Simulation summary

According to rev-vdW-DF2, CH₃O* dissociation to CH₃* and O* on the Mo/N termination of β-Mo₂N(001) has a TS C···O distance (bond cleavage) of 1.82 Å, an abs(ν_imag) at the TS, rigid slab of 645 1/cm, a net Bader charge of the adsorbate at the transition state of -0.85 e and a change in forward activation energy on including zero-point energy of -0.10 eV. At the RPBE ΔSCF on r2SCAN+rVV10 geometries level, a C atom (in C3H9Si; bonded to 3 H and Si; one of 3 alike) of reacted SiHMe3 (split into C3H9Si (on O) and H (on Mo)) on Mo(110), with half a layer of O in threefold hollows (2×1) (coverage 0.89 per nm²) (remark: not checked against measurements; other products may be lower) shows a core-level C 1s binding-energy shift (relative to C bonded to 3 H and Si in gaseous SiHMe3, after adding the adsorbate-free surface's work function) of -0.79 eV. At the rev-vdW-DF2//r2SCAN+rVV10 level, the etch step *Ru + *Br → RuBr(g) (the Ru is an adatom, and takes Br from the terrace) on Ru(0001) with 1.0 Br per nm² on its terrace (1.01 nm² cell) (remark: not checked against measurements; a structure isn't fully relaxed; its electronic state is in doubt) shows an E_TS − E_products(ads) of 0.04 eV. At the transition-state theory on ωB97M-V//r2SCAN+rVV10 level, the reaction N-H* + HfCl4 → N-HfCl3* + HCl on a-Si₃N₄ surface bearing 4.3 NH₂ groups and 4.3 NH groups per nm² (10 Pa gas pressure, 1.16 nm² cell) (remark: r2SCAN+rVV10 missed its lab check on sticking probabilities; its edge-sharing tetrahedra may be unusually reactive; one patch of a glass that a learned potential made; the slab has a lower form) shows a log10 of the site-normalized net reaction rate in s⁻¹ at 150 °C, with competing channels neglected of 1.7, a log10 of the site-normalized net reaction rate in s⁻¹ at 250 °C, with competing channels neglected of 3.7, a log10 of the site-normalized net reaction rate in s⁻¹ at 350 °C, with competing channels neglected of 4.0 and a log10 of the site-normalized net reaction rate in s⁻¹ at 450 °C, with competing channels neglected of 4.0.